First-principles data

| Compound | Case | Functional | Remark | Result |
|---|---|---|---|---|
| cyclo[CCCH2CHCHCCHCH]_ad + O_ad → cyclo[CCCHCHCCHCHCH]_ad + OH_ad on the (111) surface of Rh | - | harmonic transition-state theory on rev-vdW-DF2 | this method missed its lab check on barriers | log10 of the forward rate constant in s⁻¹ (200 °C, per site at unit coverages) 1.5; log10 of the forward rate constant in s⁻¹ (300 °C, per site at unit coverages) 3.6; log10 of the forward rate constant in s⁻¹ (400 °C, per site at unit coverages) 5.1; log10 of the backward rate constant in s⁻¹ (300 °C, per site at unit coverages) 2.6 |
| reaction Ti(N(CH3)2)2* + H* → Ti(N(CH3)2)* + HN(CH3)2* on Si-terminated C54-TiSi2(111) | - | harmonic transition-state theory on rev-vdW-DF2 | this method missed its lab check on barriers; the saddle is only one stage's, and another may be higher; DFT didn't follow the whole path | log10 of the forward rate constant in s⁻¹ (200 °C, per site at unit coverages) 3.2; log10 of the forward rate constant in s⁻¹ (300 °C, per site at unit coverages) 5.1; log10 of the forward rate constant in s⁻¹ (400 °C, per site at unit coverages) 6.5; log10 of the backward rate constant in s⁻¹ (300 °C, per site at unit coverages) 5.9 |
| reaction Ru(EtCp)2* → Ru(cyclo[C(CH2CH3)CCHCHCH])(EtCp)* + H* on Ru(10-15) | - | harmonic transition-state theory on r2SCAN+rVV10//rev-vdW-DF2 | the same calculation in rev-vdW-DF2 missed its lab check on barriers; the barrier may be too low, as DFT didn't follow the whole path | log10 of the forward rate constant in s⁻¹ (200 °C) 6.3; log10 of the forward rate constant in s⁻¹ (300 °C) 7.4; log10 of the forward rate constant in s⁻¹ (400 °C) 8.2; log10 of the backward rate constant in s⁻¹ (300 °C, per site at unit coverages) -13.3; log10 of the reaction probability per collision from the gas (300 °C) 0.0 |
| dissociation of adsorbed Al(C2H5)2(acac) into adsorbed Al(C2H5)2 and adsorbed acac on Al/Rh-terminated RhAl(110) | acac: acetylacetonate | harmonic transition-state theory on rev-vdW-DF2 | this method missed its lab check on barriers; only an estimate, as no saddle converged | log10 of the forward rate constant in s⁻¹ (200 °C) 2.4; log10 of the forward rate constant in s⁻¹ (300 °C) 4.6; log10 of the forward rate constant in s⁻¹ (400 °C) 6.1; log10 of the backward rate constant in s⁻¹ (300 °C, per site at unit coverages) 9.4; log10 of the reaction probability per collision from the gas (300 °C) -2.0 |
| BBB* dissociation to B2* + B* on the CoAl(110) surface exposing both Al and Co | - | harmonic transition-state theory on rev-vdW-DF2 | this method missed its lab check on barriers; the saddle has no imaginary mode on a rigid slab | log10 of the forward rate constant in s⁻¹ (200 °C) 0.7; log10 of the forward rate constant in s⁻¹ (300 °C) 2.8; log10 of the forward rate constant in s⁻¹ (400 °C) 4.3 |
| the reaction CH2NH2* → CHNH2* + H* on Sc/Si-terminated ScSi(010) (axes c < a < b) | - | harmonic transition-state theory on r2SCAN+rVV10//rev-vdW-DF2 | the same calculation in rev-vdW-DF2 missed its lab check on barriers | log10 of the forward rate constant in s⁻¹ (200 °C) -3.8; log10 of the forward rate constant in s⁻¹ (300 °C) -0.9; log10 of the forward rate constant in s⁻¹ (400 °C) 1.2; log10 of the backward rate constant in s⁻¹ (300 °C, per site at unit coverages) 5.0 |
| the reaction AlCl* → Al* + Cl* on Al-terminated θ-CuAl2(001) | - | harmonic transition-state theory on RPBE//rev-vdW-DF2 | - | log10 of the forward rate constant in s⁻¹ (200 °C) 11.4; log10 of the forward rate constant in s⁻¹ (300 °C) 11.5; log10 of the forward rate constant in s⁻¹ (400 °C) 11.7; log10 of the backward rate constant in s⁻¹ (300 °C, per site at unit coverages) 8.3; log10 of the reaction probability per collision from the gas (300 °C) 0.0 |
| the reaction tmeda* → CH3N(CH3)CH2CHN(CH3)CH3* + H* on Si-terminated CoSi2(111) | tmeda: tetramethylethylenediamine | harmonic transition-state theory on optB88-vdW//rev-vdW-DF2 | the same calculation in rev-vdW-DF2 missed its lab check on barriers | log10 of the forward rate constant in s⁻¹ (200 °C) 1.0; log10 of the forward rate constant in s⁻¹ (300 °C) 3.2; log10 of the forward rate constant in s⁻¹ (400 °C) 4.7; log10 of the backward rate constant in s⁻¹ (300 °C, per site at unit coverages) 4.2; log10 of the reaction probability per collision from the gas (300 °C) -2.1 |
| the reaction CNH2* → CNH* + H* on Al-terminated γ-TiAl(110) | - | harmonic transition-state theory on r2SCAN+rVV10//rev-vdW-DF2 | the same calculation in rev-vdW-DF2 missed its lab check on barriers; the slab's lower magnetic state isn't used | log10 of the forward rate constant in s⁻¹ (200 °C) 1.2; log10 of the forward rate constant in s⁻¹ (300 °C) 3.3; log10 of the forward rate constant in s⁻¹ (400 °C) 4.8; log10 of the backward rate constant in s⁻¹ (300 °C, per site at unit coverages) -0.7 |
| surface reaction MoF6* + SiI3* ⟶ MoF5* + SiFI3* on the Si-terminated tetragonal MoSi2(112) slab | - | harmonic transition-state theory on rev-vdW-DF2 | this method missed its lab check on barriers; only an estimate, as no saddle converged; further bonds break past the saddle | log10 of the forward rate constant in s⁻¹ (200 °C, per site at unit coverages) -1.4; log10 of the forward rate constant in s⁻¹ (300 °C, per site at unit coverages) 1.0; log10 of the forward rate constant in s⁻¹ (400 °C, per site at unit coverages) 2.7 |
| CNH* dissociation into NH* and C* on Mo(111) | - | harmonic transition-state theory on rev-vdW-DF2 | this method missed its lab check on barriers | log10 of the forward rate constant in s⁻¹ (200 °C) 7.3; log10 of the forward rate constant in s⁻¹ (300 °C) 8.3; log10 of the forward rate constant in s⁻¹ (400 °C) 9.0; log10 of the backward rate constant in s⁻¹ (300 °C, per site at unit coverages) 4.1 |
| elementary step CH2CNC* + * → CH2C* + CN* on Al-terminated RuAl(100) | - | harmonic transition-state theory on RPBE//rev-vdW-DF2 | - | log10 of the forward rate constant in s⁻¹ (200 °C) -3.4; log10 of the forward rate constant in s⁻¹ (300 °C) -0.8; log10 of the forward rate constant in s⁻¹ (400 °C) 1.1; log10 of the backward rate constant in s⁻¹ (300 °C, per site at unit coverages) -3.9 |
| reaction Ir(MeCp)(chd)* → Ir(cyclo[CH2CHCHCHCHCH])(MeCp)* + H* on Ir(111) precovered with 3.7 NH per nm² | 1.61 nm² cell, chd: 1,3-cyclohexadiene | harmonic transition-state theory on RPBE//rev-vdW-DF2 | the barrier may be too high, as the path starts above the reactants' lowest state; the layer rearranges into a higher form than its reference, and a lower one may exist; the search may have missed a lower arrangement of the layer; may be too fast, as any rise to the separated fragments isn't counted; the reactant is unbound in this method, so this means little | log10 of the forward rate constant in s⁻¹ (200 °C) -3.3; log10 of the forward rate constant in s⁻¹ (300 °C) -0.6; log10 of the forward rate constant in s⁻¹ (400 °C) 1.4 |
| dissociation of MoO(NH3)Cl3* into MoOCl3* and NH3* on Mo/N-terminated β-Mo2N(001) | - | harmonic transition-state theory on RPBE//rev-vdW-DF2 | only an estimate, as no saddle converged | log10 of the forward rate constant in s⁻¹ (200 °C) 6.6; log10 of the forward rate constant in s⁻¹ (300 °C) 7.9; log10 of the forward rate constant in s⁻¹ (400 °C) 8.9 |
| the reaction SiBr3I* → SiBr2I* + Br* on Si-terminated NbSi2(10-12) | - | harmonic transition-state theory on RPBE//rev-vdW-DF2 | only an estimate, as no saddle converged; the reactant is unbound in this method, so this means little | log10 of the forward rate constant in s⁻¹ (200 °C) 7.3; log10 of the forward rate constant in s⁻¹ (300 °C) 8.2; log10 of the forward rate constant in s⁻¹ (400 °C) 8.8 |
| dissociation of SiHN(C(CH3)(NCH3))(CH3)* into SiN(C(CH3)(NCH3))(CH3)* and H* on Ru/Si-terminated RuSi(110) (CsCl structure) | - | harmonic transition-state theory on rev-vdW-DF2 | this method missed its lab check on barriers | log10 of the forward rate constant in s⁻¹ (200 °C) -1.2; log10 of the forward rate constant in s⁻¹ (300 °C) 1.0; log10 of the forward rate constant in s⁻¹ (400 °C) 2.6; log10 of the backward rate constant in s⁻¹ (300 °C, per site at unit coverages) 3.2 |
| elementary step CH3N(CH)CHCHNCH3* → CH3NCHCH* + CH3NCH* on CoSi(100) with mixed Co/Si termination | - | harmonic transition-state theory on RPBE//rev-vdW-DF2 | - | log10 of the forward rate constant in s⁻¹ (200 °C) -2.1; log10 of the forward rate constant in s⁻¹ (300 °C) 0.5; log10 of the forward rate constant in s⁻¹ (400 °C) 2.3; log10 of the backward rate constant in s⁻¹ (300 °C, per site at unit coverages) -3.3 |
| SiCl2N(CH3)2* dissociation to SiClN(CH3)2* + Cl* on Ni-terminated δ-Ni2Si(100) (cell axes ordered b < a < c) | - | harmonic transition-state theory on optB88-vdW//rev-vdW-DF2 | the same calculation in rev-vdW-DF2 missed its lab check on barriers | log10 of the forward rate constant in s⁻¹ (200 °C) 9.1; log10 of the forward rate constant in s⁻¹ (300 °C) 9.7; log10 of the forward rate constant in s⁻¹ (400 °C) 10.2; log10 of the backward rate constant in s⁻¹ (300 °C, per site at unit coverages) 8.9 |
| TiCl* → Ti* + Cl* step on the mixed N–Ti-terminated TiN(100) slab | - | harmonic transition-state theory on RPBE//rev-vdW-DF2 | - | log10 of the forward rate constant in s⁻¹ (200 °C) 0.4; log10 of the forward rate constant in s⁻¹ (300 °C) 2.6; log10 of the forward rate constant in s⁻¹ (400 °C) 4.1; log10 of the backward rate constant in s⁻¹ (300 °C, per site at unit coverages) 12.5 |
| C2H5* dissociation to C2H4* and H* on NiSi(010) with mixed Ni/Si termination (indexed with b < a < c) | - | harmonic transition-state theory on r2SCAN+rVV10//rev-vdW-DF2 | the same calculation in rev-vdW-DF2 missed its lab check on barriers | log10 of the forward rate constant in s⁻¹ (200 °C) -0.5; log10 of the forward rate constant in s⁻¹ (300 °C) 1.7; log10 of the forward rate constant in s⁻¹ (400 °C) 3.3; log10 of the backward rate constant in s⁻¹ (300 °C, per site at unit coverages) -3.5 |
| IrF2* dissociation to IrF* + F* on the IrAl(110) surface exposing both Al and Ir | - | harmonic transition-state theory on optB88-vdW//rev-vdW-DF2 | the same calculation in rev-vdW-DF2 missed its lab check on barriers; the surface itself rearranges | log10 of the forward rate constant in s⁻¹ (200 °C) 8.8; log10 of the forward rate constant in s⁻¹ (300 °C) 9.5; log10 of the forward rate constant in s⁻¹ (400 °C) 10.1; log10 of the backward rate constant in s⁻¹ (300 °C, per site at unit coverages) 4.0 |
| surface reaction SiH(CH3)2_ads → SiHCH3_ads + CH3_ads over Ni(111) | - | harmonic transition-state theory on optB88-vdW//rev-vdW-DF2 | the same calculation in rev-vdW-DF2 missed its lab check on barriers | log10 of the forward rate constant in s⁻¹ (200 °C) 5.3; log10 of the forward rate constant in s⁻¹ (300 °C) 6.5; log10 of the forward rate constant in s⁻¹ (400 °C) 7.3; log10 of the backward rate constant in s⁻¹ (300 °C, per site at unit coverages) 7.4 |
| ligand dissociation step Al(N(CH3)2)(C2H5)_ads → Al(N(CH3)2)_ads + C2H5_ads on the Al-terminated Al3Ta(110) slab | - | harmonic transition-state theory on optB88-vdW//rev-vdW-DF2 | the same calculation in rev-vdW-DF2 missed its lab check on barriers; the saddle has no imaginary mode on a rigid slab | log10 of the forward rate constant in s⁻¹ (200 °C) 3.0; log10 of the forward rate constant in s⁻¹ (300 °C) 4.9; log10 of the forward rate constant in s⁻¹ (400 °C) 6.2; log10 of the backward rate constant in s⁻¹ (300 °C, per site at unit coverages) 11.7 |
| AlH(CH3)2(ads) → Al(CH3)2(ads) + H(ads) on Al-terminated Al3Ti(110) | - | harmonic transition-state theory on optB88-vdW//rev-vdW-DF2 | the same calculation in rev-vdW-DF2 missed its lab check on barriers | log10 of the forward rate constant in s⁻¹ (200 °C) 10.0; log10 of the forward rate constant in s⁻¹ (300 °C) 10.6; log10 of the forward rate constant in s⁻¹ (400 °C) 11.1; log10 of the backward rate constant in s⁻¹ (300 °C, per site at unit coverages) 10.1; log10 of the reaction probability per collision from the gas (300 °C) 0.0 |
| SiHI2_ad → SiHI_ad + I_ad on IrSi (011) (Si-terminated, axes b < a < c) | - | harmonic transition-state theory on RPBE//rev-vdW-DF2 | - | log10 of the forward rate constant in s⁻¹ (200 °C) 11.6; log10 of the forward rate constant in s⁻¹ (300 °C) 11.9; log10 of the forward rate constant in s⁻¹ (400 °C) 12.0; log10 of the backward rate constant in s⁻¹ (300 °C, per site at unit coverages) 7.3 |
| WOCl4* + Si* → WOCl3* + SiCl* on Si-terminated tetragonal WSi2(112) | - | harmonic transition-state theory on rev-vdW-DF2 | this method missed its lab check on barriers; the saddle has no imaginary mode on a rigid slab; the barrier may be far too high, as the path may not begin at the reactant's lowest pose | log10 of the forward rate constant in s⁻¹ (200 °C, per site at unit coverages) 7.1; log10 of the forward rate constant in s⁻¹ (300 °C, per site at unit coverages) 8.0; log10 of the forward rate constant in s⁻¹ (400 °C, per site at unit coverages) 8.6 |
| elementary step cyclo-CH(SiCl)CHCHCHCH* → (Cp)* + SiCl* on the Si termination of PtSi(011) (cell axes b < a < c) | - | harmonic transition-state theory on rev-vdW-DF2 | this method missed its lab check on barriers | log10 of the forward rate constant in s⁻¹ (200 °C) 6.3; log10 of the forward rate constant in s⁻¹ (300 °C) 7.6; log10 of the forward rate constant in s⁻¹ (400 °C) 8.6; log10 of the backward rate constant in s⁻¹ (300 °C, per site at unit coverages) 10.1 |
| SiBr* → Br* + Si* step on silicon-terminated Mo3Si(110) | - | harmonic transition-state theory on optB88-vdW//rev-vdW-DF2 | the same calculation in rev-vdW-DF2 missed its lab check on barriers; the saddle is mainly another motion than the bond's breaking | log10 of the forward rate constant in s⁻¹ (200 °C) 10.3; log10 of the forward rate constant in s⁻¹ (300 °C) 10.7; log10 of the forward rate constant in s⁻¹ (400 °C) 11.0; log10 of the backward rate constant in s⁻¹ (300 °C, per site at unit coverages) 8.6 |
| Co(PF3)_ads → Co_ads + PF3_ads on cobalt (0001) | - | harmonic transition-state theory on optB88-vdW//rev-vdW-DF2 | the same calculation in rev-vdW-DF2 missed its lab check on barriers; a bond is so stretched that an adsorbate may be little more than its pieces; a ligand is bound by another atom than usual; no saddle, as the path falls straight to the products | log10 of the forward rate constant in s⁻¹ (200 °C) 12.7; log10 of the forward rate constant in s⁻¹ (300 °C) 12.6; log10 of the forward rate constant in s⁻¹ (400 °C) 12.5 |
| the reaction Al(N(CH3)2)2(Me-amd)* → Al(N(CH3)2)(Me-amd)* + N(CH3)2* on Al/Ni-terminated NiAl(110) | Me-amd: N,N'-dimethylacetamidinate | harmonic transition-state theory on r2SCAN+rVV10//rev-vdW-DF2 | the same calculation in rev-vdW-DF2 missed its lab check on barriers | log10 of the forward rate constant in s⁻¹ (200 °C) 11.2; log10 of the forward rate constant in s⁻¹ (300 °C) 11.8; log10 of the forward rate constant in s⁻¹ (400 °C) 12.3; log10 of the backward rate constant in s⁻¹ (300 °C, per site at unit coverages) 7.9; log10 of the reaction probability per collision from the gas (300 °C) 0.0 |
| the reaction TaI4* → TaI3* + I* on Si-terminated TaSi2(10-12) | - | harmonic transition-state theory on rev-vdW-DF2 | this method missed its lab check on barriers | log10 of the forward rate constant in s⁻¹ (200 °C) 12.1; log10 of the forward rate constant in s⁻¹ (300 °C) 12.1; log10 of the forward rate constant in s⁻¹ (400 °C) 12.1 |
| elementary step SiHCH2CHCH2* + * → CH2CHCH2* + SiH* on Si-terminated NiSi2(111) | - | harmonic transition-state theory on rev-vdW-DF2 | this method missed its lab check on barriers; no saddle, as the path falls straight to the products | log10 of the forward rate constant in s⁻¹ (200 °C) 7.2; log10 of the forward rate constant in s⁻¹ (300 °C) 8.5; log10 of the forward rate constant in s⁻¹ (400 °C) 9.3; log10 of the backward rate constant in s⁻¹ (300 °C, per site at unit coverages) 11.4 |